low-cristobalite SiO2 (101) facet terminated by single silanols at 4.9/nm², surface O atom (bonded to Si, and to Sn of the adsorbate; 0.3 Å below the adsorbate-free surface's top heavy atom) beside the adsorbed product of the step O-SnCl* + Sb(SiMe3)3 → O-Sn(Sb(SiMe3)2)* + SiMe3Cl (earlier: SnCl2 binds at O-H and loses Cl as HCl), surface coverage 0.61 nm⁻² by r2SCAN on r2SCAN+rVV10 geometries (remark: the product may have lower forms) → ground-state partial charge on O from Bader analysis -1.51 e
Al2MgO4 spinel in Fd-3m, point defect Pd_{i} by DFT (r2SCAN) (remark: the spin is unsure; a lower state may be missing) → no. of unpaired e⁻ (charge +3) 1, no. of unpaired e⁻ (charge +2) 2, no. of unpaired e⁻ (charge +1) 1, no. of unpaired e⁻ (charge 0) 0.0, no. of unpaired e⁻ (charge -2) 0.0, Pd local moment for q = +3 (PAW sphere) 0.62 Bohr magnetons
Σ27 (115)[1-10] symmetric tilt GB in fcc Cu containing Zn, dopant on Cu site, 3.01 dopant atoms/nm² by DFT (r2SCAN) (remark: may depend on the cell's size) → minimum Zn-Zn distance 2.53 Å, minimum Zn-Cu internuclear distance 2.57 Å, QTAIM (Bader) atomic charge of the Zn solute 0.21 e, expansion normal to the boundary relative to the clean boundary 0.05 Å
α-Al2O3 in R-3c, Cl_{O}–Ca_{Al}, lowest-energy structure taken separately for each charge by hybrid DFT (HSE06) (remark: the supercell may bias an open shell's anisotropy; not checked against measurements) → biaxial strain coefficient of the formation energy ((001) plane, tensile strain positive) in charge state +2, Fermi energy at the valence-band maximum -460 meV/%, dE_f/dε for uniaxial stress ∥ [100] (ε > 0 in tension, q = +2, EF = E_VBM, min. over orientations) -206 meV/%, strain coefficient of the formation energy (tension positive) for uniaxial loading along [100] with free lateral relaxation, most positive over orientations, charge +2, Fermi level at EV -97 meV/%
Si2Cl6* → 2 SiCl3* on Nb-precovered, Si-terminated NbSi2(10-12) (16.9 Nb nm⁻²), simulation cell of 1.53 nm² in the surface plane by RPBE//rev-vdW-DF2 (remark: the surface itself rearranges; the layer rearranges into a lower form than its reference; the layer is metastable; only an estimate, as no saddle converged; a reactant or product has no intact minimum) → energy of the activated complex relative to the reactant in the gas phase -0.66 eV
ordered Mg0.125Zn0.875Se in F-43m, point defect Na_{Mg}, ordered alloy by hybrid DFT (HSE06) (remark: this charge state isn't settled) → nearest-neighbor Na-Se distance (charge state +1) 2.55 Å, Na displacement from the ideal lattice site, charge state +1 0.72 Å
gaseous 2-C4F6, name: hexafluoro-2-butyne by G0W0@ωB97X-D3(BJ)//ωB97X-D3(BJ) (remark: not checked against measurements) → binding energy of the occupied level numbered 13 from the HOMO, degenerate sets counted once 39.0 eV
ordered In0.5Al0.5P in P-4m2, point defect Nb_{Al}, using elemental reference phases for the atomic chemical potentials by r2SCAN with HSE06 band edges (remark: not checked against measurements) → defect formation energy at mid-gap 1.78 eV, most stable charge state with the Fermi level at midgap 0.00 e
the reaction Al(CH3CH(CH2)CH3)2(CH3O)* → Al(CH3CH(CH2)CH3)(CH3O)* + CH3CH(CH2)CH3* on Al-terminated D023-ZrAl3(110) by rev-vdW-DF2 (remark: this method missed its lab check; no saddle, as the path falls straight to the products; the top lies below the separated reactants or products) → E_max(proposed path) − E(adsorbed reactant) -0.05 eV, barrier along the proposed path, relative to the gas-phase reactant -2.25 eV
F-adsorbed Au(100) (θ = 5.9 F/nm², initially adsorbate-free surface), reaction HF(g) → F(surface) + 1/2 H2(g), lateral cell area of 1.34 nm² by RPBE//r2SCAN+rVV10 (remark: r2SCAN+rVV10 missed its lab check) → average reaction energy from zero to this coverage 1.16 eV
C on O's site near the interface of amorphous SiO2 on amorphous InGaZnO4 (model 2), 3.4 Å into the amorphous InGaZnO4 from interface 2 by TASK (remark: one site in one model; a metastable level in HSE06; the glass itself may hold the carrier; the defect moves or rebonds away from this site; includes a wider rearrangement of the stack; an unsure charge correction; its depth differs with its charge; the same calculation in HSE06 missed its lab check) → E(+5/+4) − EV, with EV of amorphous InGaZnO4 0.25 eV
amorphous Ga-Zn oxide (Ga:Zn = 1:1), O atom (bonded to 1 Ga and 3 Zn; 3.00 Å from the defect) at an O vacancy (charge 0; the missing O was bonded to 2 Ga and 1 Zn; nearest metals Ga at 1.2 Å, Ga at 1.7 Å, Zn at 2.7 Å, Ga at 3.1 Å and Zn at 3.3 Å) by LAK on r2SCAN geometries (remark: such values missed their lab check; a learned potential made the glass) → ¹⁷O quadrupolar coupling constant C_Q 2.74 MHz